Simulation summary

r2SCAN+rVV10 gives Ag4CuCl7 (#8) a magnetisation of 0.068 T and a spin polarisation at Fermi level of -44 %.
DFT (r2SCAN) gives Nb15MoO41 (#5) a magnetisation of 0.015 T and a spin polarisation at Fermi level of -71 %.
DFT (r2SCAN) gives Fe4Co8Ga3Si (#166) a magnetisation of 1.37 T and a spin polarisation at Fermi level of 51 %.
DFT (r2SCAN) gives VFe4Rh (#65) a magnetisation of 1.47 T and a spin polarisation at Fermi level of -21 %.
DFT (r2SCAN) predicts that NaLi2TiF8 (#10) has a magnetisation of 0.084 T.
r2SCAN+U predicts that NaCa2PuF8 (#139) has a magnetisation of 0.35 T.
DFT (r2SCAN) predicts that MgTaF6 (#2) has a magnetisation of 0.10 T.
DFT (r2SCAN) gives Sr2YPtO6 (#225) a magnetisation of 0.083 T and a spin polarisation at Fermi level of -74 %.
r2SCAN+U gives RaLa3Ni2O8 (#38) a magnetisation of 0.18 T.
DFT (r2SCAN) predicts that LaCoCuSi2 (#119) has a magnetisation of 0.23 T and a spin polarisation at Fermi level of -5 %.
r2SCAN+rVV10 predicts that Pb2PaCl8 (#12) has a magnetisation of 0.034 T.
r2SCAN+rVV10 gives Cs2YbCuCl6 (Fm-3m) a magnetisation of 0.043 T and a spin polarisation at Fermi level of -100 %.
DFT (r2SCAN) predicts that Ti4CuC2S (P-6m2) has a magnetisation of 0.099 T and a spin polarisation at Fermi level of -17 %.
DFT (r2SCAN) predicts that Co3FeS4 (#215) has a magnetisation of 0.24 T and a spin polarisation at Fermi level of -100 %.
DFT (r2SCAN) predicts that Ba2Pt3RhO12 (#166) has a magnetisation of 0.24 T and a spin polarisation at Fermi level of -100 %.
DFT (r2SCAN) predicts that LaCoP (#109) has a magnetisation of 0.20 T and a spin polarisation at Fermi level of -74 %.
DFT (r2SCAN) gives NbCoB (#62) a magnetisation of 0.13 T and a spin polarisation at Fermi level of -12 %.
DFT (r2SCAN) predicts that NpPuO5 (#15) has a magnetisation of 0.52 T.
r2SCAN+rVV10 predicts that Fr8I3Br4 (#12) has a magnetisation of 0.013 T.
r2SCAN+rVV10 predicts that SrUI6 (#15) has a magnetisation of 0.063 T.
DFT (r2SCAN) gives Sc6SbO12 (#148) a magnetisation of 0.054 T and a spin polarisation at Fermi level of -95 %.
r2SCAN+rVV10 predicts that FrReCl6 (#15) has a magnetisation of 0.10 T and a spin polarisation at Fermi level of 100 %.
r2SCAN+U predicts that TlNiF6 (#2) has a magnetisation of 0.11 T.
r2SCAN+U gives Na2MnGeF6 (#146) a magnetisation of 0.43 T.